Calculated properties

1. amorphous ternary oxide containing indium and zinc in a mole ratio of 2 to 1, In atom (neighbours O at 2.12, 2.13, 2.19, 2.31 and 2.59 Å; H at 1.82 Å; nearest metal In at 3.19 Å; 1.82 Å from the defect) at an O vacancy holding two H (charge 0; as two H on metals; the missing O was bonded to 4 In; nearest metals In at 2.1 Å, In at 2.2 Å, In at 2.7 Å, In at 3.0 Å and In at 3.5 Å): LAK ΔSCF on r2SCAN geometries (remark: not checked against measurements; a learned potential made the glass; the structure isn't a minimum in HSE06) ΔEB(In 3d) with respect to the pristine-film In average 0.15 eV
2. tetragonal (P42/nmc) ZrO2 with uncompensated vacancies on 1.56% of the O sites, clamped to the polar phase's (001) plane at +2% biaxial strain, in its own lowest orientation, Zr32O63 cell: DFT (r2SCAN) (remark: the same calculation in r2SCAN+rVV10 missed its lab check; the tetragonal cell is distorted, and is tetragonal only on average) direction-averaged clamped-strain static permittivity 18.8, strain-clamped static relative permittivity normal to the film, fourfold axis perpendicular to the film normal 20.8, smallest principal component of the clamped static dielectric tensor 14.7, intermediate principal component of the static permittivity tensor (clamped) 20.4, maximum principal static dielectric constant, strain-clamped 21.4
3. gas-phase DI channel e⁻ + TiFCl → 2e⁻ + TiF⁺ + Cl: PBE0-D3(BJ)//ωB97X-D3(BJ) (remark: not checked against measurements) thermochemical reaction threshold ΔE(0 K) 11.89 eV
4. CO on the bare InP(110) surface, non-dissociative adsorption, θ = 0.68 nm⁻²: RPBE-D3//r2SCAN+rVV10 (remark: the same calculation in r2SCAN+rVV10 missed its lab check) adsorption energy E_ads (negative = exothermic) -0.25 eV
5. amorphous Al₂O₃ surface bearing 7.2 OH groups per nm², reaction Mo(CO)6 → Mo(CO)5* + CO at a full inhibitor layer of acetic acid (bound by AcOH + OH* → C2H3O2* + H2O; 5.4 per nm²), surface cell area 1.11 nm²: r2SCAN+rVV10 (remark: a surface atom is drawn up, over an unknown barrier; an unconfirmed saddle; one patch of a glass that a learned potential made; the reference layer relaxed to a lower form; the slab has a lower form) TS bond length of the reacting Mo–O pair 2.84 Å, TS bond length of the reacting Mo–C pair 2.73 Å
6. GaN (P63mc) with S on 2.78% of the N sites (1.2×10²¹ cm⁻³), periodic array of neutral dopants, at the undoped r2SCAN lattice, no spin-orbit coupling: DFT (r2SCAN) (remark: the same calculation in HSE06 missed its lab check) Fermi level position with respect to the valence band edge (EF − Ev) 3.668 eV, optical band gap widening 1.530 eV, electron optical mass 0.467 m0, plasma energy Ep without background dielectric screening 1.90 eV
7. 180° polarization domain wall on (31-40) in wurtzite-structure SiC, kinked IDB*, kink spacing 3½ cells, migrating by kink motion, +2% biaxial strain perpendicular to the polar axis: DFT (r2SCAN) (remark: not checked against measurements) domain wall energy 462.9 mJ/m², domain-wall migration barrier per unit area 258.4 mJ/m², difference in polarization between the domains on either side of the wall 366.5 μC/cm²
8. low-density non-crystalline InGaZnO₄ (mass density 5.24 g/cm³), O atom (bonded to 2 In and 1 Ga at 1.89 to 2.10 Å), defect-free, melt-quenched sample 3: LAK on r2SCAN geometries (remark: such values missed their lab check; a learned potential made the glass) ¹⁷O QCC (C_Q) 4.94 MHz
9. In (space group I4/mmm), body-centred tetragonal structure, in tension along [001], other stresses relaxed: DFT (r2SCAN) (remark: in r2SCAN the structure is unstable, or nearly so, even before it's strained) true tensile stress at 15% strain 2.56 GPa, true tensile stress at 17.5% strain 2.93 GPa, true tensile stress at 20% strain 3.28 GPa, true tensile stress at 22.5% strain 3.61 GPa, true tensile stress at 25% strain 3.88 GPa, true tensile stress at 27.5% strain 4.12 GPa
10. amorphous Ta2O5 with 4.7 OH per nm², reaction [C4H9S]* + Hf(NMe2)4 → NMe2* + [C4H9S]Hf(NMe2)3 (Hf(NMe2)4 = tetrakis(dimethylamido)hafnium) at a full inhibitor layer of butanethiol (bound by BuSH + OH* → C4H9S* + H2O; 3.1 per nm²), 1.27 nm² cell: r2SCAN+rVV10 (remark: not checked against measurements; one patch of a glass that a learned potential made; the slab has a lower form) reaction energy from the separated reactants to the separated products -0.12 eV
11. ZnO, zinc-site rhodium (Rh_Zn), total magnetic moment 2 μB for q = +1 and 3 μB for q = 0: hybrid DFT (HSE06) (remark: a lower electronic state was found; from an extrapolated curve; such values missed their lab check) relaxation energy in charge state 0, from the equilibrium geometry of charge state +1 2.16 eV
12. diamond cubic Si (space group Fd-3m), N on Si's site next to interstitial O, charge 0, spin 1/2, about C1 symmetry, nucleus: Si with 4 Si at 2.35 to 2.36 Å, 5.81 Å from the atom with the most spin: hybrid DFT (HSE06) (remark: the isotropic part lacks core polarization) smallest-magnitude principal value of the ²⁹Si hyperfine tensor -15.4 MHz, intermediate-magnitude principal value of the ²⁹Si hyperfine tensor -15.9 MHz, silicon-29 hyperfine interaction along the principal axis of strongest coupling -21.8 MHz